- Cu$_{5}$Zn$_{2}$Al, (100)-oriented film, about 7 Å thick ({110} on the underlying tetragonal axes), with Sn for the outermost Al: PBEsol (remark: doubtful) electronic DOS in a window of about ±0.2 eV centered on the Fermi energy 0.333 states/eV per atom
- Fe$_{3}$Ni$_{2}$ (No. 53): r²SCAN electronic DOS in a window of about ±0.2 eV centered on the Fermi energy 0.648 states/eV per atom, DOS spin polarization near E$_{F}$ -58.18 %, max. atomic spin moment m$_{s}$ 2.934 μB; vs expt.: Fe0.6Ni0.4 (alloy, Fm-3m): ordered moment 2.44 μB (polycrystal, for Fe, 298 K, disordered, neutron scattering)
- Sr$_{2}$CaAu (No. 62), (010)-oriented surface, 5.2 Å film: HSE12s electronic DOS in a window of about ±0.2 eV centered on the Fermi energy 0.815 states/eV per atom
- BaSr$_{4}$Ca$_{8}$ (No. 12), (110)-oriented surface, 5.2 Å film: optB88-vdW electronic DOS in a window of about ±0.2 eV centered on the Fermi energy 1.358 states/eV per atom
- CaScTaIr2 (I-4m2): HSE12s electronic DOS in a window of about ±0.2 eV centered on the Fermi energy 0.547 states/eV per atom
- Pd$_{2}$Au$_{6}$Al (No. 12): vdW-DF3-opt2 electronic DOS in a window of about ±0.2 eV centered on the Fermi energy 0.315 states/eV per atom
- Ti$_{6}$Al$_{2}$O, (0001)-oriented film, about 9 Å thick (on the ordered crystal's own axes), with Zr for the outermost Ti: r²SCAN electronic DOS in a window of about ±0.2 eV centered on the Fermi energy 0.883 states/eV per atom, DOS spin polarization near E$_{F}$ 24.65 %, max. atomic spin moment m$_{s}$ 0.409 μB
- Ti2NbMoC4 (R-3m), (11-20) surface, 4.6 Å film: r²SCAN+SOC electronic DOS in a window of about ±0.2 eV centered on the Fermi energy 0.460 states/eV per atom
- Zr$_{3}$Ti$_{3}$Ge$_{2}$Si (No. 189): HSE06 electronic DOS in a window of about ±0.2 eV centered on the Fermi energy 0.427 states/eV per atom
- Ca$_{4}$Zn$_{2}$Al (No. 166): r²SCAN electronic DOS in a window of about ±0.2 eV centered on the Fermi energy 0.707 states/eV per atom
- Pd$_{2}$Au$_{3}$In$_{8}$ (No. 65), (100)-oriented surface, 9.2 Å film: r²SCAN electronic DOS in a window of about ±0.2 eV centered on the Fermi energy 0.397 states/eV per atom
- Ti$_{2}$V$_{4}$W$_{3}$ (No. 164), (0001)-oriented surface, 8.0 Å film: HSEsol electronic DOS in a window of about ±0.2 eV centered on the Fermi energy 0.753 states/eV per atom
- Ti$_{4}$Co$_{3}$ (No. 176), (0001)-oriented surface, 10.5 Å film: optB86b-vdW electronic DOS in a window of about ±0.2 eV centered on the Fermi energy 1.028 states/eV per atom
- BaMg5Ga2 (Immm): HSE12 electronic DOS in a window of about ±0.2 eV centered on the Fermi energy 0.340 states/eV per atom
- In$_{2}$Au$_{2}$Sn (No. 164): r²SCAN+SOC electronic DOS in a window of about ±0.2 eV centered on the Fermi energy 0.367 states/eV per atom
- TiV$_{6}$Mo$_{5}$, (010)-oriented film, about 13 Å thick ({110} on the underlying cubic axes), with W for the outermost V: HSE06 electronic DOS in a window of about ±0.2 eV centered on the Fermi energy 0.723 states/eV per atom
- YZrP$_{2}$ (No. 166), (10$\bar{1}$0)-oriented surface, 5.5 Å film: PBEsol electronic DOS in a window of about ±0.2 eV centered on the Fermi energy 0.786 states/eV per atom
- RhPt$_{2}$ (No. 141), (001)-oriented surface, 5.8 Å film: r²SCAN+rVV10 electronic DOS in a window of about ±0.2 eV centered on the Fermi energy 1.864 states/eV per atom
- MoNiCu$_{2}$ (No. 99), (110)-oriented surface, 3.7 Å film: r²SCAN electronic DOS in a window of about ±0.2 eV centered on the Fermi energy 0.617 states/eV per atom
- Y$_{2}$IrIn (No. 123), (110)-oriented surface, 4.9 Å film: HISS electronic DOS in a window of about ±0.2 eV centered on the Fermi energy 0.485 states/eV per atom
- MnIr$_{5}$, (010)-oriented film, about 11 Å thick, with Rh for the outermost Ir: vdW-DF-cx electronic DOS in a window of about ±0.2 eV centered on the Fermi energy 1.085 states/eV per atom, DOS spin polarization near E$_{F}$ 19.23 %, max. atomic spin moment m$_{s}$ 2.333 μB
- MnCo$_{2}$ (No. 63): HSE06 electronic DOS in a window of about ±0.2 eV centered on the Fermi energy 0.655 states/eV per atom
- palladium(II) sulfide (PdS) (No. 194), (11$\bar{2}$0)-oriented surface, 5.4 Å film: LDA electronic DOS in a window of about ±0.2 eV centered on the Fermi energy 0.589 states/eV per atom
- Nb$_{2}$B$_{3}$ (No. 63), (001)-oriented surface, 6.2 Å film: optPBE-vdW electronic DOS in a window of about ±0.2 eV centered on the Fermi energy 0.388 states/eV per atom
- Ni$_{2}$CuAl$_{5}$ (No. 160), (11$\bar{2}$0)-oriented surface, 6.9 Å film: OFR2 electronic DOS in a window of about ±0.2 eV centered on the Fermi energy 0.560 states/eV per atom
- MgAg3 (P63/mmc): PBEsol electronic DOS in a window of about ±0.2 eV centered on the Fermi energy 0.265 states/eV per atom
- ordered Zr$_{0.5}$Ti$_{0.5}$Pd, (110)-oriented film, about 13 Å thick (on the ordered crystal's own axes), with Pt for the outermost Pd: v2-sregTM electronic DOS in a window of about ±0.2 eV centered on the Fermi energy 0.956 states/eV per atom
- MgScIrNi (No. 216), (110)-oriented surface, 6.6 Å film: HSE06 electronic DOS in a window of about ±0.2 eV centered on the Fermi energy 0.364 states/eV per atom
- LaNi$_{2}$Ga (No. 194): PBEsol electronic DOS in a window of about ±0.2 eV centered on the Fermi energy 0.740 states/eV per atom, G$_{VRH}$ 38.07 GPa, aggregate Young's modulus Y (VRH) 100.4 GPa, second-order elastic constant C$_{11}$ 178.0 GPa, second-order elastic constant C$_{12}$ 74.26 GPa, second-order elastic constant C$_{13}$ 54.43 GPa
- MgAl$_{2}$B$_{6}$ (No. 191): HSE06 electronic DOS in a window of about ±0.2 eV centered on the Fermi energy 0.079 states/eV per atom
- CN, (010)-oriented film, about 11 Å thick, with Ge for the outermost C: r²SCAN electronic DOS in a window of about ±0.2 eV centered on the Fermi energy 0.161 states/eV per atom
- MgPdGa (I4mm): rMS-RPBEl electronic DOS in a window of about ±0.2 eV centered on the Fermi energy 0.278 states/eV per atom, ⟨v$_{F}$⟩ 8.710 10⁵ m/s